{"formula": "IrZnIn2", "sg": "P63/mmc", "case": "neutral Ne interstitial, 32-atom cell, from the pure elements", "xc": "SevenNet-l3i5 (machine-learned potential)", "energy of formation [eV]": 1.31}
{"formula": "Ru2Ni2Cu3", "sg": "R3m", "case": "(11-20) surface, 6.4 Å film", "xc": "PBEsol", "average nearest-neighbor distance [Å]": 2.426, "slab thickness between the outermost nuclei [Å]": 4.956, "shortest interatomic distance [Å]": 2.389}
{"formula": "InAlS2", "sg": "Ima2", "case": "(010) surface, 4.5 Å film", "xc": "PBEsol", "E_vac − E_CBM [eV]": 3.66}
{"formula": "rhombohedral At2Cd", "sg": "R-3m, No. 166", "case": "2D form, 4 layers", "xc": "PET-MAD-S 1.6+D3(BJ) (machine-learned potential)", "cleaving energy [J/m^2]": 0.27}
{"formula": "triclinic ordered Zr0.5Ti0.5Te3", "sg": "P-1, No. 2", "xc": "rVV10", "atomic volume [Å³ per atom]": 29.5}
{"formula": "hexagonal close-packed aluminium", "case": "Li at a substitutional site (Li_Al), 2.78% Li", "xc": "r2SCAN", "length of lattice vector a [Å]": 2.812, "c-axis lattice parameter [Å]": 4.657, "mean distance between the dopant and its 12 nearest neighbours [Å]": 2.822, "change in average atomic volume [%]": -0.052}
{"formula": "monoclinic Bi2O5Sr2", "sg": "P21/c, No. 14", "case": "Cd substituting for Bi (Cd_Bi), 1 in 8", "xc": "r2SCAN", "length of lattice vector a [Å]": 7.240, "lattice constant b [Å]": 6.996, "c-axis lattice parameter [Å]": 6.222, "mean distance between the dopant and its 4 nearest neighbours [Å]": 2.274, "change in average atomic volume [%]": -0.642}
{"formula": "BaPtZn3", "sg": "I4mm", "case": "(100) surface, 4.4 Å film", "xc": "HSE06", "remark": "doubtful: it includes the strain energy of another functional's geometry", "surface formation energy [J/m^2]": 0.65}
{"formula": "Pb5SSe2Te2", "sg": "Immm", "case": "neutral Se-on-Pb antisite (next to 2 S and 4 Te), 30-atom cell, from the pure elements", "xc": "optB88-vdW", "remark": "doubtful: it includes the strain energy of another functional's geometry", "energy of formation [eV]": 1.72}
{"formula": "tetragonal Ag3Cu7(1 0 1)", "sg": "P4/mmm, No. 123", "case": "11.2 Å film", "xc": "HSE06", "remark": "doubtful", "N(E) within ~0.2 eV of EF [states/eV per atom]": 0.229}
{"formula": "tetragonal PtRh4Ti5(1 1 0)", "sg": "P4/mmm, No. 123", "case": "8.2 Å film", "xc": "HSE06", "remark": "doubtful: it includes the strain energy of another functional's geometry", "surface formation energy [J/m^2]": 2.05}
{"formula": "hexagonal Ni3Si2Zn", "sg": "P6/mmm, No. 191", "case": "neutral vacant Si site (Va_Si), 36-atom cell", "xc": "MGGAC", "N(E) within ~0.4 eV of EF [states/eV per atom]": 0.416}
{"formula": "tetragonal AgLa4Zn3", "sg": "P4/mmm, No. 123", "case": "Mg substituting for Ag (Mg_Ag), 1 in 4", "xc": "PET-MAD-S 1.6 (machine-learned potential)", "ΔE_sub [eV]": 0.36}
{"formula": "ordered Ga0.5Al0.5Se", "case": "Bi substituting for Se (Bi_Se) (next to 3 Ga) in a sheet, 25% Bi", "xc": "r2SCAN", "remark": "doubtful", "work function [eV]": 5.12}
{"formula": "tetragonal Al2CoTi2", "sg": "I4mm, No. 107", "case": "neutral Ti on the Co site (Ti_Co), 25-atom cell, from the pure elements", "xc": "WC", "remark": "doubtful: it includes the strain energy of another functional's geometry", "energy of formation [eV]": 1.77}
{"formula": "tetragonal H4PdRb2(1 0 0)", "sg": "P42/mnm, No. 136", "case": "14.5 Å film", "xc": "HISS", "E_vac − E_CBM [eV]": 1.08}
{"formula": "tetragonal ordered Cd0.5Hg0.25Zn0.25Te", "sg": "P-42m, No. 111", "case": "In substituting for Zn (In_Zn), 1 in 4", "xc": "PBEsol", "ΔE_sub [eV]": 0.87}
{"formula": "monoclinic Ba2InPPb(0 1 0)", "sg": "P21/m, No. 11", "case": "7.1 Å film", "xc": "r2SCAN", "work function [eV]": 3.50}
{"formula": "chalcopyrite copper aluminium diselenide", "case": "Ag substituting for Al (Ag_Al), 1 in 8", "xc": "PBEsol", "ΔE_sub [eV]": 2.31}
{"formula": "monoclinic O3SrTc(1 0 0)", "sg": "C2/m, No. 12", "case": "12.2 Å film", "xc": "HSE06", "computed minimum vertical band gap [eV]": 1.620}
{"formula": "MnPtCu2", "sg": "P4/mmm", "case": "Zn substituting for Pt, 1 in 8", "xc": "PBEsol", "ΔE_sub [eV]": 1.21}
{"formula": "orthorhombic Nb5PdRu6(0 0 1)", "sg": "Immm, No. 71", "case": "6.4 Å film", "xc": "r2SCAN+SOC", "remark": "doubtful: it includes the strain energy of another functional's geometry", "surface formation energy [J/m^2]": 2.71}
{"formula": "trigonal AgAl3Ti2(11-20)", "sg": "P3m1, No. 156", "case": "7.3 Å film", "xc": "r2SCAN", "computed bandgap energy [eV]": 0.00}
{"formula": "XA-type CoFe2Si", "case": "Rh substituting for Co (Rh_Co), 1 in 8", "xc": "HSE06", "remark": "doubtful: the cells may be in different spin or electronic states, so their differences needn't come from the stated change", "N(E) within ~0.4 eV of EF [states/eV per atom]": 0.305, "near-EF spin polarization [%]": -19.62, "net magnetic moment of the simulation cell (spin only) [Bohr magnetons]": 49.41}